compound  space group  system  functional  remark  result
Cu_2/ML-MoTe2 (ML = monolayer)  -  lowest-energy structure found, unreacted with the surface  rev-vdW-DF2  the same calculation in r2SCAN+rVV10 missed its lab check  −E_form per atom of the adsorbed cluster, relative to isolated adatoms (positive = stable) 0.40 eV; E_(N−1) + E1 − EN (adsorbed clusters and isolated adatom) 0.81 eV; formation energy per atom with respect to bulk metal 1.84 eV; average binding energy per atom of the supported cluster, free-atom reference (positive = bound) 1.76 eV
Th segregated at the Σ9 (114)[1-10] symmetric tilt grain boundary in fcc Ir  -  replacing iridium 2.9 Å from the grain-boundary plane, one solute atom for every 1.25 nm²  r2SCAN meta-GGA  this method missed its lab check  impurity segregation energy with respect to the substitutional position in bulk Ir (negative = attractive) -1.99 eV
amorphous InGaZnO4 cooled from the melt at 270 K/ps  -  H that isn't a hydroxyl's at interstitial H (charge 0; with a neutral H atom or a hole on O)  LAK on r²SCAN geometries  a learned potential made the glass; such forms are almost never the stable ones; some sites aren't minima in HSE06; most sites ionize in HSE06  average isotropic ¹H hyperfine coupling constant over 8 sites 760 MHz; ¹H isotropic hyperfine coupling a_iso (lowest of 8 sites) 515 MHz; ¹H Fermi contact hyperfine coupling (highest of 8 sites) 1011 MHz; SD (1σ) of ¹H a_iso over 8 sites 181 MHz
thermal NiSi2 ALD on Si-terminated NiSi2(111) with NiCl2(tmeda) as the nickel precursor and Si3H8 as the subsequent co-reactant  -  doses: 10 Pa for 2 s then 100 Pa for 10 s, with 5 s purges, tmeda: tetramethylethylenediamine  a mean-field microkinetic model on r²SCAN+rVV10//rev-vdW-DF2 (worse than guessing on published processes)  this model missed its lab check; growth from the precursor alone may be false; the model has no sink for the precursor's carbon, so any that stays limits growth; some by-products' volatility is assumed; the precursor may be bound too weakly, as this method favours another spin; saturation is unsure, as dense layers rebuild the surface; self-limited growth; the amount may depend on the film's assumed reach  net Ni gain per ALD cycle at a substrate temperature of 300 °C 10 atoms/nm²; net Si gain per ALD cycle at a substrate temperature of 300 °C 20 atoms/nm²; net Ni gain per ALD cycle at a substrate temperature of 400 °C 20 atoms/nm²; net Si gain per ALD cycle at a substrate temperature of 400 °C 40 atoms/nm²
zinc blende ZnO doped with 8.33% Be on the cation sites  -  fully relaxed Zn44Be4O48 supercell, one special quasi-random structure  r²SCAN+rVV10  -  mean net Bader charge of Zn 1.28 e; mean net Bader charge of Be 1.76 e; mean net Bader charge of O -1.32 e
one Fe atom on free-standing graphene with a single C vacancy  -  at the transition state for passing through  r²SCAN+rVV10  an electronic state is unsure  distance from the sheet's mid-plane 0.19 Å; Fe Bader charge 0.80 e; d_min(Fe–C) 1.68 Å; energy penalty for distorting the sheet 1.55 eV
Mo(110) with a terrace F coverage of 0.9 nm⁻²  -  etch step *MoOF2 + *F → MoOF3(g) (the Mo is an adatom, and takes F from the terrace), simulation cell with a 1.12 nm² cross-section parallel to the surface  r²SCAN+rVV10  -  zero-point-energy contribution to the activation barrier 0.00 eV
gaseous AlH2(nPr)  -  name: dihydrido(propyl)aluminium  r²SCAN-D4//ωB97X-D3(BJ)  not checked against measurements  adiabatic electron affinity Eea 0.43 eV; anion vertical detachment energy 1.06 eV
gas-phase reaction Mo(cyclo[CH2CHCHCHCHCHCH])(CO)2 + Si(OH)(NH2)3 → MoH(cyclo[CH2CHCHCHCHCHCH])(OSi(NH2)3)(CO)2  -  second reactant: a molecular model of a silanol on nitride; surface modeled: silicon nitride  transition-state theory with Eckart tunneling on PBE0-D3(BJ)//ωB97X-D3(BJ)  not checked against measurements  base-10 logarithm of the limiting high-pressure rate constant k∞ in cm³ molecule⁻¹ s⁻¹ at 100 °C -16.8; base-10 logarithm of the limiting high-pressure rate constant k∞ in cm³ molecule⁻¹ s⁻¹ at 200 °C -16.8; base-10 logarithm of the limiting high-pressure rate constant k∞ in cm³ molecule⁻¹ s⁻¹ at 300 °C -16.7; base-10 logarithm of the limiting high-pressure rate constant k∞ in cm³ molecule⁻¹ s⁻¹ at 400 °C -16.7
Cu  Fm-3m, #225  tin as a solute on the (111) face, unreconstructed vicinal (557), A-type steps, 12.4 Å terraces, Sn adatom attached to the step, one per 7.6 Å of step length  DFT (PBEsol)  -  height relative to the unrelaxed step edge 0.13 Å; lateral distance from the unrelaxed step edge (positive towards the lower terrace) 2.23 Å; d_min(Sn-Cu) 2.62 Å
free-standing (001) slab of polar orthorhombic (Pca21) Hf0.5Zr0.5O2 with 6 cation layers  -  polarization along c, Hf and Zr on alternating planes, (1×2) surface cell of 53 Å² with 3 OH⁻ bound to the positive side and 3 H⁺ to the negative side  r²SCAN+rVV10  not checked against measurements  layer-averaged cation Bader charge (cation layer 1, numbered from the positive face of the polarisation) 2.64 e; layer-averaged cation Bader charge (cation layer 2, numbered from the positive face of the polarisation) 2.66 e; layer-averaged cation Bader charge (cation layer 3, numbered from the positive face of the polarisation) 2.67 e; layer-averaged cation Bader charge (cation layer 4, numbered from the positive face of the polarisation) 2.67 e; layer-averaged cation Bader charge (cation layer 5, numbered from the positive face of the polarisation) 2.66 e; layer-averaged cation Bader charge (cation layer 6, numbered from the positive face of the polarisation) 2.63 e
amorphous HfO2 surface with OH at an areal density of 6.7 nm⁻²  -  C atom (bonded to O and 2 C, and to O of the surface) of intact adsorbed hexafluoroacetylacetone (enol), areal coverage of 0.84 per square nanometer  r²SCAN ΔSCF on r²SCAN+rVV10 geometries  its lab check passed, but had no case like this; one small patch, and a learned potential made the glass; at best metastable, as a reacted form is lower; a bond of the surface opens  C 1s binding energy (referenced to the vacuum level of the adsorbate-free surface, calibrated to one measured line) 293.52 eV
short-circuited Cu(111)/wurtzite Al0.75Y0.25N(0001)/Cu(111) capacitor  -  single-domain film of 8 cation layers, minority cations ordered in zigzag chains, sharp interfaces, fcc Cu electrodes strained to the film lattice  PBEsol with a finer k-mesh on r²SCAN+rVV10 geometries  the same calculation in HSE06 missed its lab check  electron barrier height for polarization directed away from the interface 1.17 eV; electron SBH at the interface on the head side of the polarization vector 1.26 eV; hole barrier height for polarization directed away from the interface 1.56 eV; p-type SBH (polarization into the interface) 1.47 eV
16-formula-unit anatase TiO2 cell containing 2 La_Ti and 1 oxygen vacancy (V_O)  -  most stable of the configurations tested, unstressed, P1 space group, axes in the ideal anatase setting with a ≤ b  r²SCAN+rVV10  not checked against measurements; the anatase cell is partly reconstructed; functionals give different space groups  length of lattice vector a 3.783 Å; b-axis length 3.845 Å; unit cell parameter c 9.714 Å; volume per formula unit 35.32 Å³; largest departure of a unit-cell angle from 90° 1.1 degrees
uncovered (0001) face of cobalt  -  Cl atom (in Cl2Si; bonded to Si, and to Co of the surface) of reacted SiHCl3 (split into Cl2Si (on Co), H (on Co) and Cl (on Co)), areal coverage of 1.19 per square nanometer  r²SCAN ΔSCF on r²SCAN+rVV10 geometries  not checked against measurements; other products may be lower  Cl 2p3/2 core-level shift (CLS) from Cl bound to Si in gas-phase SiHCl3 after conversion to the vacuum scale by adding the adsorbate-free surface's work function -2.77 eV; Cl 2p3/2 BE shift, initial-state part (adsorbate-free surface WF added, reference: Cl bonded to Si in gas-phase SiHCl3) 0.26 eV; final-state contribution to the Cl 2p3/2 core-level shift relative to Cl bonded to Si in gas-phase SiHCl3, with the work function of the adsorbate-free surface added -3.03 eV
bare (111) surface of Cu2O  -  ordered monolayer of the carboxylic acid C13H23F3O2 (R-COOH → RCOO* + H*, R = 12,12,12-trifluorododecyl, H* on a surface anion)  r²SCAN+rVV10 on rev-vdW-DF2 geometries  this kind of calculation missed its lab check; a non-stoichiometric surface may be more stable; at one density or more, protons moved, so the layer isn't quite the equation's product; at one density or more, includes a rearrangement of the surface  surface coverage giving the lowest energy per molecule, out of 2.15 and 3.23 3.23 molecules/nm²
wurtzite Al0.75Sc0.25N with 8.33% Y on the cation sublattice  -  (0001) film, equibiaxial strain 0%, one SQS realization (Al32Sc12Y4N48), single polarization domain  DFT (PBEsol)  not checked against measurements  e33 piezoelectric coefficient 2.53 C/m2; e31 piezoelectric coefficient -0.76 C/m2; e15 piezoelectric coefficient -0.31 C/m2; clamped-film piezoelectric coefficient e31,f -2.36 C/m2
V + Kr system (two neutral atoms in free space)  -  state: lowest found, energy reference: free atoms  scalar-relativistic r²SCAN  not checked against measurements  interaction energy at a separation of 0.25 Å 8776.4 eV; interaction energy at a separation of 0.3 Å 5755.8 eV; interaction energy at a separation of 0.35 Å 3992.9 eV; interaction energy at a separation of 0.4 Å 2726.3 eV; interaction energy at a separation of 0.45 Å 1917.0 eV; interaction energy at a separation of 0.5 Å 1394.3 eV
antiparallel 2L ZrSe2 at the AbC AcB → AbC BaC sliding midpoint  -  biaxial strain of +2%, stacking sequence read from the bottom up, capital letters denote anions  optB86b-vdW  not checked against measurements; sensitive to the choice of valence shells  stacking energy ΔE_stack relative to the AbC AcB registry 13.57 meV per unit cell; perpendicular distance between facing atomic planes of neighbouring layers 3.165 Å
the reaction HCN* → CN* + H* on Si-terminated tetragonal WSi2(112)  -  -  harmonic transition-state theory on rev-vdW-DF2  this method missed its lab check on barriers  log10 of the reverse rate coefficient in s⁻¹ per surface site at 300 °C, for unit coverages of the reacting species 1.3; base-10 logarithm of the reactive sticking coefficient at 300 °C -0.7
aqueous [HfF3(H2O)5]⁺  -  dodecahedral, singlet  ωB97M-V/SMD//B3LYP-D4 with no outer waters  a structure keeps a stray imaginary mode  intrinsic atomic orbital (IAO) charge of the Hf atom 1.84 e; IAO atomic charge averaged over the F ligands -0.59 e; mean net charge per inner-sphere water molecule in the intrinsic atomic orbital basis 0.19 e; most positive H atomic charge (IAO) 0.443 e
β-Si3N4(0001) covered with NH2 (6.0 nm⁻²) and NH (6.0 nm⁻²)  -  band of the symmetric N-H stretch of NH2 bonded to Hf and Si (one mode per cell) at the reacting site after the step N-H* + Hf(NEtMe)4 → N-Hf(NEtMe)3* + HNEtMe, cell covering 1.5 square nanometres  DFT (PBEsol)  the product may have lower forms  bond length averaged over the stretching bonds 1.028 Å
4H-SiC  P63mc  O on C's site next to a vacancy of C, 4H polytype, charge -1, spin 1/2, on the hexagonal site of C and the quasi-cubic site of C, about Cs symmetry, nucleus: Si with 3 C at 1.89 to 1.94 Å and 1 Si at 2.30 Å, 2.3 Å from the atom with the most spin  HSE06 hybrid DFT  the isotropic part lacks core polarization  weakest principal silicon-29 hyperfine coupling 21.8 MHz; intermediate-magnitude principal value of the ²⁹Si hyperfine tensor 24.6 MHz; silicon-29 hyperfine interaction along the principal axis of strongest coupling 28.4 MHz
amorphous MoO3 with 4.1 × 10¹⁴ OH/cm² (model of Mo native oxide)  -  reaction O-H* + MoO2Cl2 → O-MoO2Cl* + HCl at a full inhibitor layer of butanethiol (bound by BuSH + OH* → C4H9S* + H2O; 4.1 per nm²), less one molecule per cell,, A = 1.46 nm², P = 10 Pa  transition-state theory on optB88-vdW//r²SCAN+rVV10  not checked against measurements; one patch of a glass that a learned potential made; with estimated vibrations  Arrhenius Ea of the reaction from the adsorbed state at 400 °C 0.85 eV; log10(k/s⁻¹) from the adsorbed state at 400 °C 6.9; lg(k_rev/s⁻¹), T = 400 °C 12.8; lg of the reactive collision probability at the surface at 400 °C -2.9